First-principles data

gas-phase conversion of WO2(OH)Cl to WO2(OH)2 via protonolysis by H2O with release of HCl / transition-state theory with Eckart tunneling on ωB97M-V//ωB97X-D3(BJ) (remark: this method missed its lab check on rates) / log10 of the high-pressure-limit rate constant (cm³ molecule⁻¹ s⁻¹) at 100 °C: -19.4 / log10 of the high-pressure-limit rate constant (cm³ molecule⁻¹ s⁻¹) at 200 °C: -18.2 / log10 of the high-pressure-limit rate constant (cm³ molecule⁻¹ s⁻¹) at 300 °C: -17.4 / log10 of the high-pressure-limit rate constant (cm³ molecule⁻¹ s⁻¹) at 400 °C: -16.8
gas-phase metathesis of Ti(CH3)Cl3 with SiH3N(CH3)2 to form Ti(N(CH3)2)Cl3 and SiH3CH3 / transition-state theory with Eckart tunneling on PW6B95-D3(BJ)//ωB97X-D3(BJ) (remark: not checked against measurements) / log10 of the high-pressure-limit rate constant (cm³ molecule⁻¹ s⁻¹) at 100 °C: -24.1 / log10 of the high-pressure-limit rate constant (cm³ molecule⁻¹ s⁻¹) at 200 °C: -22.7 / log10 of the high-pressure-limit rate constant (cm³ molecule⁻¹ s⁻¹) at 300 °C: -21.7 / log10 of the high-pressure-limit rate constant (cm³ molecule⁻¹ s⁻¹) at 400 °C: -21.0
the gas-phase insertion MoCp2Cl2 + SiH2 → Mo(SiH2Cl)Cp2Cl / transition-state theory with Eckart tunneling on PBE0-D3(BJ)//ωB97X-D3(BJ) (remark: the same calculation in ωB97M-V missed its lab check on rates; spin-contaminated; overstated, as the saddle lies below the reactants; may be far slower at low pressure) / log10 of the high-pressure-limit rate constant (cm³ molecule⁻¹ s⁻¹) at 100 °C: -9.4 / log10 of the high-pressure-limit rate constant (cm³ molecule⁻¹ s⁻¹) at 200 °C: -9.5 / log10 of the high-pressure-limit rate constant (cm³ molecule⁻¹ s⁻¹) at 300 °C: -10.0 / log10 of the high-pressure-limit rate constant (cm³ molecule⁻¹ s⁻¹) at 400 °C: -10.6
gas-phase reaction of HfCl4 with CH3CH(CH3)OH to form Hf(CH3CH(CH3)O)Cl3 by proton transfer and HCl elimination / transition-state theory with Eckart tunneling on PBE0-D3(BJ)//ωB97X-D3(BJ) (remark: the same calculation in ωB97M-V missed its lab check on rates) / log10 of the high-pressure-limit rate constant (cm³ molecule⁻¹ s⁻¹) at 100 °C: -13.6 / log10 of the high-pressure-limit rate constant (cm³ molecule⁻¹ s⁻¹) at 200 °C: -13.8 / log10 of the high-pressure-limit rate constant (cm³ molecule⁻¹ s⁻¹) at 300 °C: -14.0 / log10 of the high-pressure-limit rate constant (cm³ molecule⁻¹ s⁻¹) at 400 °C: -14.0
gas-phase silylation Cu(hfac)(cod) + SiH4 → Cu(SiH3)(cod) + Hhfac, Hhfac: hexafluoroacetylacetone (enol), cod: 1,5-cyclooctadiene, hfac: hexafluoroacetylacetonate / transition-state theory with Eckart tunneling on PBE0-D3(BJ)//ωB97X-D3(BJ) (remark: not checked against measurements) / log10 of the high-pressure-limit rate constant (cm³ molecule⁻¹ s⁻¹) at 100 °C: -28.3 / log10 of the high-pressure-limit rate constant (cm³ molecule⁻¹ s⁻¹) at 200 °C: -25.1 / log10 of the high-pressure-limit rate constant (cm³ molecule⁻¹ s⁻¹) at 300 °C: -23.0 / log10 of the high-pressure-limit rate constant (cm³ molecule⁻¹ s⁻¹) at 400 °C: -21.5
gas-phase conversion of AlH2(CH3) to AlH3 via protonolysis by H2 with release of CH4 / transition-state theory with Eckart tunneling on r2SCAN-D4//ωB97X-D3(BJ) (remark: the same calculation in ωB97M-V missed its lab check on rates) / log10 of the high-pressure-limit rate constant (cm³ molecule⁻¹ s⁻¹) at 100 °C: -24.4 / log10 of the high-pressure-limit rate constant (cm³ molecule⁻¹ s⁻¹) at 200 °C: -22.0 / log10 of the high-pressure-limit rate constant (cm³ molecule⁻¹ s⁻¹) at 300 °C: -20.3 / log10 of the high-pressure-limit rate constant (cm³ molecule⁻¹ s⁻¹) at 400 °C: -19.1
gas-phase metathesis reaction Zr(N(CH3)2)4 + BH3 ⟶ ZrH(N(CH3)2)3 + BH2N(CH3)2 / transition-state theory with Eckart tunneling on r2SCAN-D4//ωB97X-D3(BJ) (remark: not checked against measurements; in ωB97M-V at 300 °C it's limited by collisions, so only an upper bound; a lower saddle may exist; overstated, as the saddle lies below the reactants; the pair may be trapped as a complex) / log10 of the high-pressure-limit rate constant (cm³ molecule⁻¹ s⁻¹) at 100 °C: -9.2 / log10 of the high-pressure-limit rate constant (cm³ molecule⁻¹ s⁻¹) at 200 °C: -9.2 / log10 of the high-pressure-limit rate constant (cm³ molecule⁻¹ s⁻¹) at 300 °C: -9.1 / log10 of the high-pressure-limit rate constant (cm³ molecule⁻¹ s⁻¹) at 400 °C: -9.1
gas-phase conversion of In(CH3)(OH)2 to In(OH)3 via protonolysis by H2O with release of CH4 / transition-state theory with Eckart tunneling on ωB97M-V//ωB97X-D3(BJ) (remark: this method missed its lab check on rates) / log10 of the high-pressure-limit rate constant (cm³ molecule⁻¹ s⁻¹) at 100 °C: -24.2 / log10 of the high-pressure-limit rate constant (cm³ molecule⁻¹ s⁻¹) at 200 °C: -22.0 / log10 of the high-pressure-limit rate constant (cm³ molecule⁻¹ s⁻¹) at 300 °C: -20.5 / log10 of the high-pressure-limit rate constant (cm³ molecule⁻¹ s⁻¹) at 400 °C: -19.4
the gas-phase ligand exchange ScBr3 + SiCl4 → ScBr2Cl + SiBrCl3 / transition-state theory with Eckart tunneling on CCSD(T)//ωB97X-D3(BJ) (remark: not checked against measurements; its basis overbinds saddles with such heavy atoms, so the barrier is probably too low) / log10 of the high-pressure-limit rate constant (cm³ molecule⁻¹ s⁻¹) at 100 °C: -21.1 / log10 of the high-pressure-limit rate constant (cm³ molecule⁻¹ s⁻¹) at 200 °C: -19.8 / log10 of the high-pressure-limit rate constant (cm³ molecule⁻¹ s⁻¹) at 300 °C: -18.9 / log10 of the high-pressure-limit rate constant (cm³ molecule⁻¹ s⁻¹) at 400 °C: -18.2
the gas-phase ligand exchange Sn(C2H5)(CH3)3 + Zn(C2H5)2 → Sn(C2H5)2(CH3)2 + Zn(C2H5)(CH3) / transition-state theory with Eckart tunneling on r2SCAN-D4//ωB97X-D3(BJ) (remark: not checked against measurements) / log10 of the high-pressure-limit rate constant (cm³ molecule⁻¹ s⁻¹) at 100 °C: -33.0 / log10 of the high-pressure-limit rate constant (cm³ molecule⁻¹ s⁻¹) at 200 °C: -29.5 / log10 of the high-pressure-limit rate constant (cm³ molecule⁻¹ s⁻¹) at 300 °C: -27.1 / log10 of the high-pressure-limit rate constant (cm³ molecule⁻¹ s⁻¹) at 400 °C: -25.5
the gas-phase protolysis SiH2Br2 + H2 → SiH3Br + HBr / transition-state theory with Eckart tunneling on PW6B95-D3(BJ)//ωB97X-D3(BJ) (remark: the same calculation in ωB97M-V missed its lab check on rates) / log10 of the high-pressure-limit rate constant (cm³ molecule⁻¹ s⁻¹) at 100 °C: -40.2 / log10 of the high-pressure-limit rate constant (cm³ molecule⁻¹ s⁻¹) at 200 °C: -34.2 / log10 of the high-pressure-limit rate constant (cm³ molecule⁻¹ s⁻¹) at 300 °C: -30.2 / log10 of the high-pressure-limit rate constant (cm³ molecule⁻¹ s⁻¹) at 400 °C: -27.4
the gas-phase reaction Mo(N(CH3)2)4 + cyclo[NHSiH2NHSiH2] → Mo(cyclo[NSiH2NHSiH2])(N(CH3)2)3 + HN(CH3)2, second reactant: a molecular model of a silazane ring of two Si; surface modeled: silicon nitride / transition-state theory with Eckart tunneling on ωB97M-V//ωB97X-D3(BJ) (remark: not checked against measurements; a structure keeps a stray imaginary mode) / log10 of the high-pressure-limit rate constant (cm³ molecule⁻¹ s⁻¹) at 100 °C: -22.1 / log10 of the high-pressure-limit rate constant (cm³ molecule⁻¹ s⁻¹) at 200 °C: -20.8 / log10 of the high-pressure-limit rate constant (cm³ molecule⁻¹ s⁻¹) at 300 °C: -19.9 / log10 of the high-pressure-limit rate constant (cm³ molecule⁻¹ s⁻¹) at 400 °C: -19.2
gas-phase protolysis TiCpCl3 + HCOOH → Ti(HCOO)Cl3 + CpH / transition-state theory with Eckart tunneling on r2SCAN-D4//ωB97X-D3(BJ) (remark: the same calculation in ωB97M-V missed its lab check on rates) / log10 of the high-pressure-limit rate constant (cm³ molecule⁻¹ s⁻¹) at 100 °C: -28.1 / log10 of the high-pressure-limit rate constant (cm³ molecule⁻¹ s⁻¹) at 200 °C: -25.6 / log10 of the high-pressure-limit rate constant (cm³ molecule⁻¹ s⁻¹) at 300 °C: -23.8 / log10 of the high-pressure-limit rate constant (cm³ molecule⁻¹ s⁻¹) at 400 °C: -22.5
gas-phase addition MoO2(acac)2 + BCl3 → MoO(BCl2O)(acac)2Cl, acac: acetylacetonate / transition-state theory with Eckart tunneling on ωB97M-V//ωB97X-D3(BJ) (remark: not checked against measurements; overstated, as the saddle lies below the reactants; may be far slower at low pressure) / log10 of the high-pressure-limit rate constant (cm³ molecule⁻¹ s⁻¹) at 100 °C: -15.4 / log10 of the high-pressure-limit rate constant (cm³ molecule⁻¹ s⁻¹) at 200 °C: -15.6 / log10 of the high-pressure-limit rate constant (cm³ molecule⁻¹ s⁻¹) at 300 °C: -15.7 / log10 of the high-pressure-limit rate constant (cm³ molecule⁻¹ s⁻¹) at 400 °C: -15.7
vapor-phase conversion of BH2CH3 and SiH4 into BH3 and SiH3CH3 by exchange of ligands / transition-state theory with Eckart tunneling on PW6B95-D3(BJ)//ωB97X-D3(BJ) (remark: not checked against measurements) / log10 of the high-pressure-limit rate constant (cm³ molecule⁻¹ s⁻¹) at 100 °C: -23.1 / log10 of the high-pressure-limit rate constant (cm³ molecule⁻¹ s⁻¹) at 200 °C: -21.2 / log10 of the high-pressure-limit rate constant (cm³ molecule⁻¹ s⁻¹) at 300 °C: -19.9 / log10 of the high-pressure-limit rate constant (cm³ molecule⁻¹ s⁻¹) at 400 °C: -18.9
gas-phase conversion of Al(CH3)2Cl to Al(CH3)BrCl via protonolysis by HBr with release of CH4 / transition-state theory with Eckart tunneling on PW6B95-D3(BJ)//ωB97X-D3(BJ) (remark: the same calculation in ωB97M-V missed its lab check on rates) / log10 of the high-pressure-limit rate constant (cm³ molecule⁻¹ s⁻¹) at 100 °C: -14.2 / log10 of the high-pressure-limit rate constant (cm³ molecule⁻¹ s⁻¹) at 200 °C: -13.9 / log10 of the high-pressure-limit rate constant (cm³ molecule⁻¹ s⁻¹) at 300 °C: -13.8 / log10 of the high-pressure-limit rate constant (cm³ molecule⁻¹ s⁻¹) at 400 °C: -13.6